Computed values

Compound; Space group; System; Theory; Remark; Result
In2PAs; P-6m2; (11-20) surface, 5.8 Å film; PBEsol+D3(BJ); doubtful; electronic density of states near the Fermi level (within about 0.2 eV) 0.471 states/eV per atom
Ta8Pt; Fmmm; (001) surface, 20.5 Å film; GGA-PBEsol; -; electronic density of states near the Fermi level (within about 0.2 eV) 0.976 states/eV per atom
rhombohedral Zr₅C₄ (10-11) surface; R-3m; 8.6 Å thin film; r²SCAN; -; electronic density of states near the Fermi level (within about 0.2 eV) 0.612 states/eV per atom
cubic Sr₂P (001) surface; Fd-3m; 9.3 Å thin film; r²SCAN+D3(BJ); -; electronic density of states near the Fermi level (within about 0.2 eV) 0.559 states/eV per atom
SnTa₄C₂P; -; slab model of the (11-20) surface, thickness: approx. 8 Å, indexing: ordered cell, substitution: Ge for outermost Sn; HSE; -; electronic density of states near the Fermi level (within about 0.2 eV) 0.381 states/eV per atom
orthorhombic Nb₃B₄ (100) surface; Immm; 4.7 Å thin film; r²SCAN+SOC; -; electronic density of states near the Fermi level (within about 0.2 eV) 0.416 states/eV per atom
monoclinic WRb₂F₄Cl₂ (010) surface; C2/m; 6.2 Å thin film; GGA-PBEsol; -; electronic density of states near the Fermi level (within about 0.2 eV) 1.195 states/eV per atom
CoTi; -; slab model of the (001) surface, with a thickness of about 8 Å; r²SCAN; -; electronic density of states near the Fermi level (within about 0.2 eV) 0.799 states/eV per atom
tetragonal FeMnYGe₂ (100) surface; I-4m2; 7.8 Å thin film; MS-B86bl; -; "electronic density of states near the Fermi level (within about 0.2 eV) 0.566 states/eV per atom; spin polarization near E_F 9.33 %; largest on-site spin moment 3.662 μB"
Co₆Hf₂B; -; slab model of the (111) surface, thickness: approx. 9 Å, indexing: ordered cell, substitution: Fe for outermost Co; HSE; -; "electronic density of states near the Fermi level (within about 0.2 eV) 0.250 states/eV per atom; spin polarization near E_F -47.02 %; largest on-site spin moment 2.831 μB"
ZnNi₂Sc₂; -; slab model of the (010) surface, thickness: approx. 8 Å, indexing: ordered cell, substitution: Ir for outermost Ni; HISS; -; electronic density of states near the Fermi level (within about 0.2 eV) 0.424 states/eV per atom
Pd2B; Pnnm; (001) surface, 6.2 Å film; DFT-LDA; doubtful; electronic density of states near the Fermi level (within about 0.2 eV) 0.429 states/eV per atom
orthorhombic NiCoSi (110) surface; Pnma; 8.8 Å thin film; r²SCAN+rVV10; -; "electronic density of states near the Fermi level (within about 0.2 eV) 0.448 states/eV per atom; spin polarization near E_F -23.01 %; largest on-site spin moment 1.567 μB"
rhombohedral La₂SbSe; R-3m; -; GGA-PBEsol; -; "electronic density of states near the Fermi level (within about 0.2 eV) 0.444 states/eV per atom; average Fermi velocity 5.442 10⁵ m/s; isotropic shear modulus μ (Hill approximation) 34.97 GPa; Hill-averaged Young's modulus 89.14 GPa; elastic modulus C11 111.5 GPa; elastic modulus C12 34.97 GPa"
CaNi4Sn6; I-42m; (100) surface, 10.1 Å film; GGA-PBEsol; -; electronic density of states near the Fermi level (within about 0.2 eV) 0.592 states/eV per atom
tetragonal Pt₂Rh₅ (001) surface; I4/mmm; 13.4 Å thin film; GGA-PBEsol; -; electronic density of states near the Fermi level (within about 0.2 eV) 1.339 states/eV per atom
hexagonal PdSrP; P6₃/mmc; -; HSE03; -; electronic density of states near the Fermi level (within about 0.2 eV) 0.329 states/eV per atom
Co2PtSi2; P4/mbm; (100) surface, 13.2 Å film; DFT-LDA; doubtful: a missing or small moment may come from starting with too little spin, or none; electronic density of states near the Fermi level (within about 0.2 eV) 0.739 states/eV per atom
Ti4GaAlN2; P-6m2; -; HSE; -; electronic density of states near the Fermi level (within about 0.2 eV) 0.327 states/eV per atom
orthorhombic NiMgSi (010) surface; Pnma; 4.0 Å thin film; HSE; -; electronic density of states near the Fermi level (within about 0.2 eV) 0.361 states/eV per atom
monoclinic Pd₂Pt₄Nb; C2/m; -; r²SCAN; -; electronic density of states near the Fermi level (within about 0.2 eV) 0.730 states/eV per atom
orthorhombic Al₂ZnCu₂ (100) surface; Pmmn; 6.1 Å thin film; GGA-PBEsol; -; electronic density of states near the Fermi level (within about 0.2 eV) 0.362 states/eV per atom
rhombohedral Hf₂AsP; R3m; -; mBEEF; -; electronic density of states near the Fermi level (within about 0.2 eV) 0.134 states/eV per atom
tetragonal Zn₂Ag₂Sr; P4/nmm; -; GGA-PBEsol; -; electronic density of states near the Fermi level (within about 0.2 eV) 0.492 states/eV per atom